A neutral missing Ta atom in A15 Ta3Sn (32-atom simulation cell, Sn-rich chemical potentials) was studied in DFT (PBE) (remark: doubtful: it includes the strain energy of another functional's geometry), where its ΔE_f equals 1.72 eV. Within PET-OMat-S (machine-learned potential), a neutral Zn interstitial in ZnGePAs (space group #160) (28-atom cell, μ_i = μ_i(pure element)) is found to have a ΔE_f of 0.42 eV. A neutral missing C atom in ScNbInC (space group #187) (32-atom cell, μ_i = μ_i(pure element)) was studied in DFT (PBE) (remark: doubtful: it includes the strain energy of another functional's geometry), where its ΔE_f equals 2.75 eV. Within DFT (r2SCAN), a neutral Al-on-Co antisite in Rh2CoNiAl4 (space group P4/mmm) (32-atom cell, from the pure elements) (remark: doubtful: it includes the strain energy of another functional's geometry) is found to have a ΔE_f of 1.44 eV. Within DFT (PBEsol), a neutral missing Sb atom in Ni2AsSb (space group #187) (32-atom cell, μ_i = μ_i(pure element)) is found to have a ΔE_f of 2.13 eV. A neutral missing Sc atom in scandium oxysulfide (Sc2O2S) (space group #194) (30-atom cell, μ_i = μ_i(pure element)) was studied in MACE-MPA-0 (machine-learned potential), where its ΔE_f equals 8.61 eV. Within DFT (r2SCAN), neutral In on the Al site in In3Al2P5 (space group #44) (30-atom cell, μ_i = μ_i(pure element)) (remark: doubtful: it includes the strain energy of another functional's geometry) is found to have a ΔE_f of 0.63 eV. Within r²SCAN+D3(BJ)-ATM+SOC, a neutral missing Te atom in Zr2S3Te (space group #156) (24-atom cell, μ_i = μ_i(pure element)) (remark: doubtful: it includes the strain energy of another functional's geometry) is found to have a ΔE_f of 1.14 eV. Within r²SCAN+rVV10, a neutral missing S atom (site 1 of 3) in ZrSSe (space group #156) (36-atom cell, μ_i = μ_i(pure element)) (remark: doubtful: it includes the strain energy of another functional's geometry) is found to have a ΔE_f of 4.22 eV. Within vdW-DF, a neutral Sn vacancy (site 3 of 3) in Sn3Si7 (space group Cm) (30-atom cell, Sn-rich) (remark: doubtful: it includes the strain energy of another functional's geometry) is found to have a ΔE_f of 1.38 eV. A neutral O interstitial in La2Ti2O7 (space group Cmc21) (44-atom cell, from the pure elements) was studied in SevenNet-l3i5 (machine-learned potential), where its ΔE_f equals 1.10 eV. A neutral Co vacancy in CoSb3 (space group Im-3) (32-atom cell, Sb-rich) was studied in AM05 (remark: doubtful: it includes the strain energy of another functional's geometry), where its ΔE_f equals 1.31 eV.